Computed values

Within r2SCAN+rVV10, Y4Te3Se2S2 (space group C2/m) is found to have a conduction-band density-of-states effective mass of 0.99 mₑ, a conduction-band effective DOS at 300 K of 2.5e+19 cm^-3, an energy separation to the next conduction band of 0.72 eV, a hole effective mass of 1.1 mₑ, a hole density-of-states effective mass of 2.7 mₑ and a valence band effective density of states N_v at 300 K of 1.1e+20 cm^-3. TlNpSnCl6 (space group P-31c) was studied in r2SCAN+rVV10, where its conduction-band density-of-states effective mass equals 16 mₑ, its conduction-band effective DOS at 300 K equals 1.6e+21 cm^-3, its energy separation to the next conduction band of the same spin equals 0.00 eV, its hole density-of-states effective mass equals 16 mₑ, its valence band effective density of states N_v at 300 K equals 1.6e+21 cm^-3 and its splitting between the top valence band and the next same-spin band equals 0.00 eV. the rubidium indium molybdenum fluoride Rb2InMoF6 (space group Fm-3m) was studied in r2SCAN+U, where its conduction-band density-of-states effective mass equals 3.2 mₑ, its conduction-band effective DOS at 300 K equals 1.4e+20 cm^-3, its energy separation to the next conduction band of the same spin equals 0.02 eV, its hole effective mass equals 1.1 mₑ, its hole density-of-states effective mass equals 2.6 mₑ and its valence band effective density of states N_v at 300 K equals 1.1e+20 cm^-3. Within r2SCAN+U+rVV10, the rubidium silver cobalt chloride Rb3AgCo2Cl8 (space group P-3m1) is found to have a conduction-band density-of-states effective mass of 5.1 mₑ, a conduction-band effective DOS at 300 K of 2.9e+20 cm^-3, an energy separation to the next conduction band of the same spin of 0.10 eV, a hole effective mass of 3.1 mₑ, a hole density-of-states effective mass of 5.2 mₑ and a valence band effective density of states N_v at 300 K of 3e+20 cm^-3. Fr2AgCmCl6 (space group Fm-3m) was studied in r2SCAN+rVV10, where its conduction-band density-of-states effective mass equals 18 mₑ, its conduction-band effective DOS at 300 K equals 1.9e+21 cm^-3, its energy separation to the next conduction band of the same spin equals 0.14 eV, its separation between the spin-up and spin-down conduction band minima equals 0.57 eV, its hole effective mass equals 0.84 mₑ and its hole density-of-states effective mass equals 4.6 mₑ. Within r2SCAN+rVV10, CsNa2PS4 (space group I-42m) is found to have a conduction-band density-of-states effective mass of 0.77 mₑ, a conduction-band effective DOS at 300 K of 1.7e+19 cm^-3, an energy separation to the next conduction band of 1.63 eV, a hole effective mass of 2.8 mₑ, a hole density-of-states effective mass of 5.0 mₑ and a valence band effective density of states N_v at 300 K of 2.8e+20 cm^-3. Within r2SCAN+rVV10, AlGeTe (space group R-3m) is found to have a conduction-band density-of-states effective mass of 0.13 mₑ, a conduction-band effective DOS at 300 K of 1.1e+18 cm^-3, an energy separation to the next conduction band of 1.17 eV, a hole effective mass of 0.34 mₑ, a hole density-of-states effective mass of 0.53 mₑ and a valence band effective density of states N_v at 300 K of 9.7e+18 cm^-3. Within r2SCAN+rVV10, NpOF4 (space group I4/m) is found to have a conduction-band density-of-states effective mass of 26 mₑ, a conduction-band effective DOS at 300 K of 3.3e+21 cm^-3, an energy separation to the next conduction band of the same spin of 0.00 eV and a splitting between the top valence band and the next same-spin band of 0.00 eV. Within r2SCAN+rVV10, Cs2SrH2F2 (space group I4/mmm) is found to have a conduction-band density-of-states effective mass of 0.57 mₑ, a conduction-band effective DOS at 300 K of 1.1e+19 cm^-3, an energy separation to the next conduction band of 0.77 eV, a hole effective mass of 1.8 mₑ, a hole density-of-states effective mass of 8.2 mₑ and a valence band effective density of states N_v at 300 K of 5.8e+20 cm^-3. Within r2SCAN, RbNp(PO4)2 (space group P-3) is found to have a conduction-band density-of-states effective mass of 17 mₑ, a conduction-band effective DOS at 300 K of 1.8e+21 cm^-3, an energy separation to the next conduction band of the same spin of 0.00 eV, a separation between the spin-up and spin-down conduction band minima of 0.57 eV, a hole density-of-states effective mass of 17 mₑ and a valence band effective density of states N_v at 300 K of 1.7e+21 cm^-3. Within r2SCAN+rVV10, the cesium rubidium potassium hydride Cs3RbK2H6 (space group C2/m) is found to have a conduction-band density-of-states effective mass of 1.1 mₑ, a conduction-band effective DOS at 300 K of 2.8e+19 cm^-3, an energy separation to the next conduction band of 0.36 eV, a hole effective mass of 0.98 mₑ, a hole density-of-states effective mass of 1.1 mₑ and a valence band effective density of states N_v at 300 K of 3e+19 cm^-3. Within r2SCAN+rVV10, C14H8N2S2 (space group P21/c) is found to have a conduction-band density-of-states effective mass of 3.5 mₑ, a conduction-band effective DOS at 300 K of 1.7e+20 cm^-3, an energy separation to the next conduction band of 0.06 eV, a hole effective mass of 1.2 mₑ, a hole density-of-states effective mass of 2.6 mₑ and a valence band effective density of states N_v at 300 K of 1e+20 cm^-3. the lanthanum osmium oxide La6OsO12 (space group R-3) was studied in r2SCAN, where its conduction-band density-of-states effective mass equals 7.4 mₑ, its conduction-band effective DOS at 300 K equals 5.1e+20 cm^-3, its energy separation to the next conduction band of the same spin equals 3.19 eV, its separation between the spin-up and spin-down conduction band minima equals 0.59 eV, its hole effective mass equals 8.9 mₑ and its hole density-of-states effective mass equals 5.6 mₑ. aluminum arsenite (space group R-3) was studied in r2SCAN+rVV10, where its conduction-band density-of-states effective mass equals 5.1 mₑ, its conduction-band effective DOS at 300 K equals 2.9e+20 cm^-3, its energy separation to the next conduction band equals 0.55 eV, its hole effective mass equals 1.2 mₑ, its hole density-of-states effective mass equals 1.2 mₑ and its valence band effective density of states N_v at 300 K equals 3.5e+19 cm^-3. Within r2SCAN, InGa2CrSe6 (space group C2/c) is found to have a conduction-band density-of-states effective mass of 2.6 mₑ, a conduction-band effective DOS at 300 K of 1e+20 cm^-3, an energy separation to the next conduction band of the same spin of 0.19 eV, a hole effective mass of 0.87 mₑ, a hole density-of-states effective mass of 2.7 mₑ and a valence band effective density of states N_v at 300 K of 1.1e+20 cm^-3. Within r2SCAN+rVV10, the potassium actinium bismuth sulfide K3AcBi2S6 (space group C2/m) is found to have a conduction-band density-of-states effective mass of 1.3 mₑ, a conduction-band effective DOS at 300 K of 3.6e+19 cm^-3, an energy separation to the next conduction band of 0.71 eV, a hole effective mass of 2.3 mₑ, a hole density-of-states effective mass of 8.1 mₑ and a valence band effective density of states N_v at 300 K of 5.8e+20 cm^-3. Ra2Cu2CmNbO8 (space group P4/mmm) was studied in r2SCAN, where its conduction-band density-of-states effective mass equals 2.0 mₑ, its conduction-band effective DOS at 300 K equals 7.1e+19 cm^-3, its energy separation to the next conduction band of the same spin equals 0.00 eV, its hole effective mass equals 4.4 mₑ, its hole density-of-states effective mass equals 4.3 mₑ and its valence band effective density of states N_v at 300 K equals 2.2e+20 cm^-3. Within r2SCAN, FrClO4 (space group P42/nmc) is found to have a conduction-band density-of-states effective mass of 0.51 mₑ, a conduction-band effective DOS at 300 K of 9.1e+18 cm^-3, an energy separation to the next conduction band of 1.45 eV, a hole effective mass of 12 mₑ, a hole density-of-states effective mass of 23 mₑ and a valence band effective density of states N_v at 300 K of 2.8e+21 cm^-3. Within r2SCAN, the beryllium indium sulfide BeIn2S4 (space group I-42m) is found to have a conduction-band density-of-states effective mass of 0.23 mₑ, a conduction-band effective DOS at 300 K of 2.8e+18 cm^-3, an energy separation to the next conduction band of 1.65 eV, a hole effective mass of 2.0 mₑ, a hole density-of-states effective mass of 5.5 mₑ and a valence band effective density of states N_v at 300 K of 3.2e+20 cm^-3. the lithium magnesium hydride Li2Mg3H8 (space group Cmce) was studied in r2SCAN, where its conduction-band density-of-states effective mass equals 0.66 mₑ, its conduction-band effective DOS at 300 K equals 1.3e+19 cm^-3, its energy separation to the next conduction band equals 0.60 eV, its hole effective mass equals 1.6 mₑ, its hole density-of-states effective mass equals 2.1 mₑ and its valence band effective density of states N_v at 300 K equals 7.8e+19 cm^-3. CeH2CP2O6 (space group C2/m) was studied in r2SCAN+U, where its conduction-band density-of-states effective mass equals 35 mₑ, its conduction-band effective DOS at 300 K equals 5.3e+21 cm^-3, its energy separation to the next conduction band equals 0.00 eV, its hole effective mass equals 3.2 mₑ, its hole density-of-states effective mass equals 7.8 mₑ and its valence band effective density of states N_v at 300 K equals 5.5e+20 cm^-3. Within r2SCAN+rVV10, ruthenium tetrabromide (space group P2/m) is found to have a conduction-band density-of-states effective mass of 10 mₑ, a conduction-band effective DOS at 300 K of 8.2e+20 cm^-3, an energy separation to the next conduction band of the same spin of 0.00 eV, a hole effective mass of 4.9 mₑ, a hole density-of-states effective mass of 9.1 mₑ and a valence band effective density of states N_v at 300 K of 6.9e+20 cm^-3. Within r2SCAN+rVV10, Li2MgI2Br2 (space group Cmmm) is found to have a conduction-band density-of-states effective mass of 0.44 mₑ, a conduction-band effective DOS at 300 K of 7.4e+18 cm^-3, an energy separation to the next conduction band of 1.07 eV, a hole effective mass of 0.91 mₑ, a hole density-of-states effective mass of 5.2 mₑ and a valence band effective density of states N_v at 300 K of 2.9e+20 cm^-3. the cesium lanthanum zinc chloride CsLaZn2Cl8 (space group R-3) was studied in r2SCAN+rVV10, where its conduction-band density-of-states effective mass equals 39 mₑ, its conduction-band effective DOS at 300 K equals 6.1e+21 cm^-3, its energy separation to the next conduction band equals 0.01 eV, its hole effective mass equals 9.5 mₑ, its hole density-of-states effective mass equals 13 mₑ and its valence band effective density of states N_v at 300 K equals 1.1e+21 cm^-3. C30H22Fe2N4O4 (space group P-1) was studied in r2SCAN+rVV10, where its conduction-band density-of-states effective mass equals 15 mₑ, its conduction-band effective DOS at 300 K equals 1.4e+21 cm^-3, its energy separation to the next conduction band equals 0.00 eV, its hole density-of-states effective mass equals 28 mₑ, its valence band effective density of states N_v at 300 K equals 3.7e+21 cm^-3 and its energy separation between the two highest valence bands equals 0.01 eV. Within r2SCAN, the yttrium copper oxide Y2CuO4 (space group I4/mmm) is found to have a conduction-band density-of-states effective mass of 2.5 mₑ, a conduction-band effective DOS at 300 K of 1e+20 cm^-3, an energy separation to the next conduction band of the same spin of 4.38 eV, a hole effective mass of 0.48 mₑ, a hole density-of-states effective mass of 2.7 mₑ and a valence band effective density of states N_v at 300 K of 1.1e+20 cm^-3. the mercury cadmium sulfide Hg2CdS3 (space group Cc) was studied in r2SCAN+rVV10, where its conduction-band density-of-states effective mass equals 0.051 mₑ, its conduction-band effective DOS at 300 K equals 2.9e+17 cm^-3, its energy separation to the next conduction band equals 1.83 eV, its hole effective mass equals 0.78 mₑ, its hole density-of-states effective mass equals 1.8 mₑ and its valence band effective density of states N_v at 300 K equals 6.3e+19 cm^-3. Within r2SCAN+U, wadsleyite-type manganese orthogermanate is found to have a conduction-band density-of-states effective mass of 0.22 mₑ, a conduction-band effective DOS at 300 K of 2.7e+18 cm^-3, an energy separation to the next conduction band of the same spin of 2.01 eV, a separation between the spin-up and spin-down conduction band minima of 0.11 eV, a hole effective mass of 2.3 mₑ and a hole density-of-states effective mass of 4.4 mₑ. Within r2SCAN, the yttrium copper selenide YCu3Se3 (space group R-3) is found to have a conduction-band density-of-states effective mass of 2.3 mₑ, a conduction-band effective DOS at 300 K of 8.6e+19 cm^-3, an energy separation to the next conduction band of 0.18 eV, a hole effective mass of 0.57 mₑ, a hole density-of-states effective mass of 1.1 mₑ and a valence band effective density of states N_v at 300 K of 2.7e+19 cm^-3. the iron iridium chloride Fe2IrCl8 (space group Cm) was studied in r2SCAN+U+rVV10, where its conduction-band density-of-states effective mass equals 15 mₑ, its conduction-band effective DOS at 300 K equals 1.5e+21 cm^-3, its energy separation to the next conduction band of the same spin equals 0.10 eV, its hole effective mass equals 34 mₑ, its hole density-of-states effective mass equals 12 mₑ and its valence band effective density of states N_v at 300 K equals 9.9e+20 cm^-3. Within r2SCAN+rVV10, the magnesium cadmium chloride Mg3CdCl8 (space group R-3m) is found to have a conduction-band density-of-states effective mass of 0.49 mₑ, a conduction-band effective DOS at 300 K of 8.7e+18 cm^-3, an energy separation to the next conduction band of 1.50 eV, a hole effective mass of 2.5 mₑ, a hole density-of-states effective mass of 7.9 mₑ and a valence band effective density of states N_v at 300 K of 5.6e+20 cm^-3. barium peroxide (space group P21/c) was studied in r2SCAN, where its conduction-band density-of-states effective mass equals 4.6 mₑ, its conduction-band effective DOS at 300 K equals 2.5e+20 cm^-3, its energy separation to the next conduction band equals 0.00 eV, its hole effective mass equals 7.5 mₑ, its hole density-of-states effective mass equals 7.6 mₑ and its valence band effective density of states N_v at 300 K equals 5.3e+20 cm^-3.